First-principles data

interstitial Y in amorphous WN, relaxed from the largest voids, mean over sites; r²SCAN (remark: a learned potential made the glass); net Bader charge on Y at the saddle point of the lowest-barrier jump: 1.98 e; volume of the Bader basin of Y at the easiest hop's saddle: 13.1 Å^3; magnetic moment of Y at the saddle point of the lowest-barrier hop: 0.0 Bohr magnetons; first-neighbor distance of Y at the saddle of the hop with the lowest activation energy: 2.19 Å
CuAl2 (I4/mcm), P on Cu's site; r²SCAN (remark: not checked against measurements); relative formation energy of P (most stable site = 0) under extreme Cu-rich conditions, at which a native defect forms at no energy cost: 1.00 eV; relative formation energy of P (most stable site = 0) under extreme Al-rich conditions, at which a native defect forms at no energy cost: 0.00 eV; relative formation energy of P (most stable site = 0) at chemical potentials midway between the two limits: 0.33 eV
bare tungsten(110), reaction C4H9* + NH3 → C4H10 + NH2* at a full inhibitor layer of butanethiol (bound by BuSH → C4H9* + S* + ½ H2; 2.7 per nm²), 1.48 nm² cell; r2SCAN+rVV10 (remark: this method missed its lab check on layers' densities and losses; includes a rearrangement of the surface); reaction barrier from the adsorbed state: 1.09 eV
indium zinc oxide (amorphous, 1 In per 2 Zn), Zn atom (bonded to 4 O at 1.95 to 1.99 Å), defect-free, quenched sample 2; LAK on r2SCAN geometries (remark: such values missed their lab check; a learned potential made the glass); zinc-67 quadrupolar coupling C_Q: 9.5 MHz
the aqueous cleavage of the Ga-N bond of Ga(OH)2(H2O)-NH2 (a cluster model of GaN) by HCl, 3 further explicit waters, etchant at 1 mol/L, its parts already together, a path on which the metal first binds the new group; PBE0-D3(BJ)/SMD//B3LYP-D4 (remark: this method missed its lab check; the change with temperature is unreliable; the metal has fewer neighbors than in many solids, so may react far more easily than its film; the metal may hold too few waters; ωB97M-V's barriers on metals are below measured ones); log10(k_Eyring/s⁻¹) per bond at 80 °C with 1 mol/L pre-associated etchant: 6.5
gaseous C6H6, 10 Pa in 100 Pa of N2; unimolecular rate theory on ωB97M-V//PBE0-D3(BJ) (remark: this method missed its lab check on main-group rates; faster routes may be missing); log₁₀ k_uni,tot (s⁻¹), upper bound for one-step decomposition at T = 100 °C: -48.7; log₁₀ k_uni,tot (s⁻¹), upper bound for one-step decomposition at T = 200 °C: -34.6; log₁₀ k_uni,tot (s⁻¹), upper bound for one-step decomposition at T = 300 °C: -25.5; log₁₀ k_uni,tot (s⁻¹), upper bound for one-step decomposition at T = 400 °C: -19.0
clean (0001)-oriented α-Al2O3 slab, ligand transfer O* + BBr3 → O-BBr2* + Br*, which hands Br to a top Al atom (originally bonded to 3 O), 1.37 nm² cell; RPBE//r2SCAN+rVV10 (remark: not checked against measurements); energy barrier from the adsorbed state: 0.06 eV; energy of the transition state relative to the isolated reactants: 0.41 eV; activation barrier in the reverse direction: 2.70 eV; overall activation energy, taken as the largest climb from any state to a later one: 0.41 eV
SiMe4 adsorbed on TiN(111), with a full layer of O in the places of the next N, and H on one O in three, coverage 1.08 per nm², intact; r2SCAN+rVV10 (remark: an idealized termination); total Bader charge summed over the adsorbate atoms, net of nuclear charge: 0.03 e; change in work function on adsorption (ΔΦ): -0.04 eV
native oxide of tungsten, modeled as amorphous WO3 with 4.1 OH per nm², reaction Hf(OiPr)4 → Hf(OiPr)3* + OiPr* (Hf(OiPr)4 = tetraisopropoxohafnium), 1.46 nm² cell; HSE06-D3(BJ)//r2SCAN+rVV10 (remark: r2SCAN+rVV10 missed its lab check on barriers; one patch of a glass that a learned potential made); reaction barrier from the adsorbed state: 0.38 eV; apparent barrier (transition state vs. separated reactants): -1.56 eV
hydroxylated monoclinic HfO2(-111) surface (2.3 terminal OH/nm², 2.3 bridging OH/nm²), N atom (bonded to 2 C, and to Hf of the surface) of intact adsorbed pyridine, coverage 0.76 per nm²; PBEsol ΔSCF on r2SCAN+rVV10 geometries (remark: its lab check passed, but had no case like this); N 1s XPS binding energy referred to the vacuum level of the surface before adsorption and calibrated to a single measured peak: 405.18 eV
cyclo[C(CHCH3)CHCHCHCH] adsorbed on Ni(111); RPBE//rev-vdW-DF2 (remark: the same calculation in rev-vdW-DF2 missed its lab check); ΔE_ads (negative for stable adsorption): -0.86 eV; E_f (vs. CH4(g), H2(g)): 8.17 eV
amorphous SiO2 surface with an OH density of 4.1 nm⁻², reaction O-H* + Hf(MeCp)2Me(OMe) → O-Hf(MeCp)2(OMe)* + CH4 (Hf(MeCp)2Me(OMe) = methoxo(methyl)bis(methylcyclopentadienyl)hafnium) at a full inhibitor layer of bis(dimethylamino)dimethylsilane (bound by SiMe2(NMe2)2 + H* → SiC4H12N* + C2H7N; 2.1 per nm²), less one molecule per cell,, 1.45 nm² cell, gas at 10 Pa; transition-state theory on optB88-vdW//r2SCAN+rVV10 (remark: not checked against measurements; one patch of a glass that a learned potential made; the reference layer relaxed to a lower form; the slab has a lower form; with estimated vibrations); decadic logarithm of the rate coefficient in s⁻¹ for reaction out of the adsorbed state at 250 °C: 0.9
wurtzite ZnO (P63mc), Cu on Zn's site next to interstitial Zn, charge +1, atom: O with 1 Cu at 1.84 Å and 4 Zn at 2.03 to 2.24 Å, 1.8 Å from the defect; PBEsol ΔSCF on r2SCAN geometries (remark: such values missed their lab check); O 1s core-electron binding energy shift (ΔCEBE) relative to the pristine lattice: 0.86 eV
cubic cobalt aluminide (Pm-3m, cubic), Cl_i, most stable site, Cl next to 4 Co and 2 Al, Cl taken from HCl with release of H2; r2SCAN+rVV10 on rescaled r2SCAN geometries (remark: not checked against measurements; run without spin, though r2SCAN would give the crystal moments; the small cell strains the interstitial, raising its energy); dissolution energy neglecting zero-point vibrations: 8.54 eV; energy of dissolution (r2SCAN ZPVE included): 8.57 eV
low-density non-crystalline InGaZnO4 (mass density 5.24 g/cm³), O atom (bonded to 1 In and 2 Zn; 3.70 Å from the defect) at an O vacancy (charge +2; the missing O was bonded to 1 Ga and 3 Zn; nearest metals Zn at 1.8 Å, Ga at 2.0 Å, Zn at 2.8 Å, Zn at 2.8 Å and In at 3.5 Å); r²SCAN (remark: not checked against measurements; a learned potential made the glass; includes a lasting rearrangement of the glass; without the cell's charged background, about 0.2 eV higher per unit of positive charge; with the core hole its sign may differ); initial-state O 1s core-level binding energy shift relative to the O average in the defect-free film: -0.43 eV; initial-state chemical shift of the O 1s XPS binding energy from the same atom's defect-free value: 0.16 eV
adsorbed HCl on clean anatase-TiO2(101), coverage 0.86 per nm², intact; RPA+rSE@PBEsol//r2SCAN+rVV10 (remark: not checked against measurements); binding energy to the surface (negative if bound): -0.65 eV